Ba2Ca2As2O (I4/mmm) by MS-PBEl → mean electron effective mass 0.24 electron masses
Cs2Rb2KCuAs2 (R-3m) by PBEsol → mean electron effective mass 0.19 electron masses
BeMg2Se2Te (P3m1) by PBEsol+SOC → mean electron effective mass 0.19 electron masses
C14H18Au2Cl4N2 (C2/m), +0.75% biaxial strain in the (001) plane by r2SCAN+D3(BJ) (remark: doubtful) → mean electron effective mass 1.57 electron masses
N3Br (bromine azide) (Cmc21, no. 36), external pressure of 4 GPa by LDA → mean electron effective mass 0.94 electron masses
CdIn2S4 (cadmium indium sulfide) (R-3m, no. 166), using the CdBi2S4 cell parameters by r2SCAN+D3(BJ) → mean electron effective mass 0.38 electron masses [experimental value: unstrained CdIn2S4 (Fd-3m): electron mass 0.17 m_e (Faraday effect)]
AgGaP2Se6 (P-31c, no. 163), -1% (0001) biaxial strain by r2SCAN+D3(BJ) → mean electron effective mass 0.22 electron masses
indium gallium phosphide In2Ga3P5 (Imm2, no. 44), +1.6% (100) biaxial strain by r2SCAN → mean electron effective mass 0.10 electron masses